Within GGA-PBEsol, In₆P₅As (Cm, no. 8) (uniaxially strained by -2% along [001]) is found to have a longest distance from As to its first shell of neighbours of 2.609 Å and a mean transverse strain of 0.579 %.
PtCu (P4/mmm, no. 123) (at 3 gigapascals) was studied in GGA-PBE, where its mean Fermi velocity equals 4.160 10⁵ m/s.
Within PBE+U, CoCs₂SiO₄ (Cmc2₁, no. 36) is found to have an energy of formation of -2.32 eV per atom.
Within GGA-PBE, AgFeP (P-62m) is found to have an energy of formation of 0.35 eV per atom.
Within PBE0@PBE, scheelite hafnium germanate (at 10 gigapascals) is found to have a calculated smallest direct gap of 7.403 eV.
CSi7 (Pm) was studied in r²SCAN, where its transverse speed of sound in a polycrystal equals 5.541 km/s and its elastic Debye temperature equals 704.8 K.
Within GGA-PBEsol, matlockite-type BaFI (P4/nmm) (+0.8% uniaxial strain along [100]) (remark: doubtful) is found to have a hole mass (harmonic mean over directions) of 0.860 m_e.
Within GGA-PBEsol, hexagonal lithium peroxide is found to have a hole mass (harmonic mean over directions) of 2.781 m_e.